At the PBE level, Pt3NiGeSi3 (Pm, monoclinic) (at 12 GPa) shows a density of electronic states g(E) within roughly 0.2 eV on either side of the Fermi level of 0.252 states/eV per atom.

At the PBEsol level, rock-salt TiN (+1.5% uniaxial strain along [111]) shows a density of electronic states g(E) within roughly 0.2 eV on either side of the Fermi level of 0.408 states/eV per atom, an average vF of 7.215 10⁵ m/s, an elastic strain energy of 2.724 meV/atom and a longitudinal stress in uniaxial tension (+) or compression (−) of 6.488 GPa.

According to PBEsol, Ca3Hf3Pb2C2 (P-4m2, tetragonal) has a density of electronic states g(E) within roughly 0.2 eV on either side of the Fermi level of 0.528 states/eV per atom.

At the PBE level, RuCo3Si4 (R3, rhombohedral) shows a density of electronic states g(E) within roughly 0.2 eV on either side of the Fermi level of 0.545 states/eV per atom, a spin polarisation near the Fermi level of -50.63 % and a largest atomic spin magnetic moment of 0.281 μB.

According to LAK, AuZn3 (P-6m2, hexagonal) (on the lattice of AuCu3) has a density of electronic states g(E) within roughly 0.2 eV on either side of the Fermi level of 0.188 states/eV per atom and an average vF of 11.03 10⁵ m/s.

According to PBE, BaZr3O6 (P4/mmm, tetragonal) has a density of electronic states g(E) within roughly 0.2 eV on either side of the Fermi level of 0.532 states/eV per atom.

According to PBEsol, RuNiSi4 (R-3m) (at 7.5 GPa) has a density of electronic states g(E) within roughly 0.2 eV on either side of the Fermi level of 0.328 states/eV per atom.

At the rSCAN level, SnGeSe4 (Cmmm) shows a density of electronic states g(E) within roughly 0.2 eV on either side of the Fermi level of 0.358 states/eV per atom.

According to PBEsol, RuCoNiSi6 (P3m1) (+1% biaxial strain in the (10-10) plane) has a density of electronic states g(E) within roughly 0.2 eV on either side of the Fermi level of 0.376 states/eV per atom, an elastic strain energy of 1.596 meV/atom and a ⟨σ∥⟩ (tension positive) of 1.988 GPa.

At the revPBE+SOC level, Li3Zn (Fm-3m, cubic) shows a density of electronic states g(E) within roughly 0.2 eV on either side of the Fermi level of 0.451 states/eV per atom and an average vF of 7.497 10⁵ m/s.

At the PBEsol level, GeZn2PSb (P4mm, tetragonal) (at 3 GPa) shows a density of electronic states g(E) within roughly 0.2 eV on either side of the Fermi level of 0.340 states/eV per atom.

At the PW91 level, hcp Tl (-0.5% biaxial strain in the (0001) plane) shows a density of electronic states g(E) within roughly 0.2 eV on either side of the Fermi level of 0.439 states/eV per atom, an average vF of 10.84 10⁵ m/s, an elastic strain energy of 0.415 meV/atom and a ⟨σ∥⟩ (tension positive) of -0.246 GPa.

At the PBE+D3(BJ) level, Sn2SSe2Te (P3m1, trigonal) (-1% biaxial strain in the (0001) plane) shows a density of electronic states g(E) within roughly 0.2 eV on either side of the Fermi level of 0.229 states/eV per atom, an elastic strain energy of 1.798 meV/atom and a ⟨σ∥⟩ (tension positive) of -1.039 GPa.

At the r2SCAN level, Ta2Mo3Co3 (Amm2, orthorhombic) shows a density of electronic states g(E) within roughly 0.2 eV on either side of the Fermi level of 1.179 states/eV per atom.

At the PW91 level, HfZrWNb2N5 (Imm2) shows a density of electronic states g(E) within roughly 0.2 eV on either side of the Fermi level of 0.351 states/eV per atom.

At the PBE level, ordered PbTe0.5S0.5 (Ima2, orthorhombic) (remark: doubtful) shows a density of electronic states g(E) within roughly 0.2 eV on either side of the Fermi level of 0.144 states/eV per atom.

At the PBE level, Au3Ag3Sn2 (Pm, monoclinic) (remark: doubtful) shows a density of electronic states g(E) within roughly 0.2 eV on either side of the Fermi level of 0.311 states/eV per atom.

According to PBE, tetragonal BaFe2As2 (I4/mmm) (remark: doubtful) has a density of electronic states g(E) within roughly 0.2 eV on either side of the Fermi level of 0.652 states/eV per atom.

According to LDA, HfTiGe2 (P21/m) (on the lattice of HfTiSi2) has a density of electronic states g(E) within roughly 0.2 eV on either side of the Fermi level of 0.242 states/eV per atom.

At the PBEsol level, EuAu5 (P6/mmm, hexagonal) (remark: doubtful) shows a density of electronic states g(E) within roughly 0.2 eV on either side of the Fermi level of 1.191 states/eV per atom.

According to PBE, HfW2MoN4 (P-3m1, trigonal) (+1.2% biaxial strain in the (11-20) plane) has a density of electronic states g(E) within roughly 0.2 eV on either side of the Fermi level of 0.364 states/eV per atom.

According to LDA, Li2NbOsO6 (R3, rhombohedral) (-2.4% biaxial strain in the (0001) plane) has a density of electronic states g(E) within roughly 0.2 eV on either side of the Fermi level of 0.606 states/eV per atom, an elastic strain energy of 8.627 meV/atom and a ⟨σ∥⟩ (tension positive) of -5.476 GPa.

According to PBE, cubic perovskite SrNbO3 (Pm-3m) (remark: doubtful) has a density of electronic states g(E) within roughly 0.2 eV on either side of the Fermi level of 0.238 states/eV per atom.

According to GFN1-xTB (tight binding), a two-dimensional crystal of W2NbS3Se3 has a density of electronic states g(E) within roughly 0.2 eV on either side of the Fermi level of 0.658 states/eV per atom.